Computed values

r²SCAN predicts that La5Mg4Zn4 (I4/m) has an absorption cross section per unit volume of a small sphere in water from 400 to 700 nm of 20 μm²/μm³ and an absorption cross section per unit volume of a small sphere in water from 700 to 1350 nm of 4.8 μm²/μm³.

r²SCAN+rVV10 gives ZnInF5·7H2O (P-1) an energy separation ΔE to the next valence band of 0.00 eV.

r²SCAN+rVV10 gives Ba2AuP2 (C2/m) a compression modulus of 56 GPa.

r²SCAN+rVV10 predicts that MgHg4Te5 (I-4m2) has an ab-plane effective electron mass of 0.023 mₑ and an effective mass of electrons along the crystallographic c axis of 0.033 mₑ.

r²SCAN predicts that ZrMn2CP (Cmcm) has a Zr 4d projected DOS at the Fermi level (states/eV per Zr atom) of 0.38, a Mn 3d projected DOS at the Fermi level (states/eV per Mn atom) of 0.83, a C 2p projected DOS at the Fermi level (states/eV per C atom) of 0.14 and a P 3p projected DOS at the Fermi level (states/eV per P atom) of 0.17.

r²SCAN+rVV10 gives CuInSnSe4 (Imma) an absolute value of eQV_zz/h at the indium nucleus of 41.1 MHz, a position of the highest-frequency peak in the indium NQR spectrum of 6.85 MHz, an EFG Vzz (Sn) of -3.08 ×10²¹ V/m² and an EFG asymmetry parameter η at the Sn site of 0.32.

r²SCAN gives CaIrAl5 (P4/mmm) an ε2^inter(0.5 eV) of 36, an ε2^inter(0.75 eV) of 35, an ε2^inter(1 eV) of 26, an ε2^inter(1.25 eV) of 26, an ε2^inter(1.5 eV) of 24 and an ε2^inter(2 eV) of 30.

r²SCAN+rVV10 predicts that SbAs3Te6 (P21/m) has an elastic constant C46 of 9.7 GPa.

r²SCAN predicts that Sr3ZnIrO6 (C2/c) has an elastic constant C46 of -4.3 GPa.

r²SCAN gives Nb6PtC4 (Cmcm) an ε2^inter(3 eV) of 15 and an ε2^inter(5 eV) of 12.

r²SCAN+U gives Mn2VSbO6 (P21/c) an absolute value of eQV_zz/h at the vanadium nucleus of 7.50 MHz, a position of the highest-frequency peak in the vanadium NQR spectrum of 1.54 MHz, an EFG Vzz (Sb) of -1.74 ×10²¹ V/m², an EFG asymmetry parameter η at the Sb site of 0.84, an absolute value of eQV_zz/h at the antimony nucleus of 22.8 MHz and a position of the highest-frequency peak in the antimony NQR spectrum of 6.20 MHz.

r²SCAN+rVV10 gives K4RaCl6 (Cmcm) an EFG Vzz (Ra) of -15.1 ×10²¹ V/m² and an EFG asymmetry parameter η at the Ra site of 0.69.

r²SCAN gives ScMgZrPd (P4mm) an average Bader volume of Sc of 12.2 Å^3, an average Bader volume of Mg of 8.0 Å^3, an average Bader volume of Zr of 30.2 Å^3 and an average Bader volume of Pd of 29.1 Å^3.

r²SCAN predicts that V6NiAs (Pm-3) has an occupation n_3d per V atom of 4.0, a DOS-weighted average of E − EF over occupied V 3d states of -1.72 eV, an occupation n_3d per Ni atom of 8.7, a DOS-weighted average of E − EF over occupied Ni 3d states of -2.66 eV, an occupation n_4s per As atom of 1.5 and a DOS-weighted average of E − EF over occupied As 4s states of -12.76 eV.

r²SCAN gives Ca8NiAu2 (C2/m) an absorption cross section per unit volume of a small sphere in water from 400 to 700 nm of 51 μm²/μm³ and an absorption cross section per unit volume of a small sphere in water from 700 to 1350 nm of 6.5 μm²/μm³.

r²SCAN predicts that MgRhGa2 (P21/c) has an elastic constant C11 of 156 GPa, an elastic constant C12 of 78.3 GPa, an elastic constant C13 of 64.9 GPa, an elastic constant C22 of 156 GPa, an elastic constant C23 of 82.1 GPa and an elastic constant C33 of 187 GPa.

HSE gives KZnSb (P63/mmc) a calculated band gap Eg of 1.4 eV.

r²SCAN predicts that CrNiB (C2/m) has an occupation n_3d per Cr atom of 5.1, a DOS-weighted average of E − EF over occupied Cr 3d states of -2.46 eV, an occupation n_3d per Ni atom of 8.8, a DOS-weighted average of E − EF over occupied Ni 3d states of -2.46 eV, an occupation n_2p per B atom of 2.7 and a DOS-weighted average of E − EF over occupied B 2p states of -4.74 eV.

r²SCAN+U+rVV10 gives ordered FeI2.5Br0.5 (P1) a formation energy from the elements of -0.3 eV per atom.

r²SCAN predicts that Ti4AuZnN2 (P-6m2) has a compression modulus of 169 GPa.

r²SCAN+rVV10 predicts that C8H12N2O8Zn (P21/c) has an average Bader volume of N of 12.7 Å^3, an average Bader volume of H of 2.9 Å^3, an average Bader volume of Zn of 8.9 Å^3, an average Bader volume of C of 8.7 Å^3 and an average Bader volume of O of 17.5 Å^3.

r²SCAN gives CsF3 (R-3m) an average Bader volume of Cs of 33.7 Å^3 and an average Bader volume of F of 14.4 Å^3.

r²SCAN predicts that NaLiTlF5 (C2/c) has a calculated smallest same-k valence-to-conduction gap with SOC of 3.92 eV.

r²SCAN predicts that Ta3AlN (Cmcm) has a worst-axis ρ0λ of 21.4 ×10⁻¹⁶ Ω m².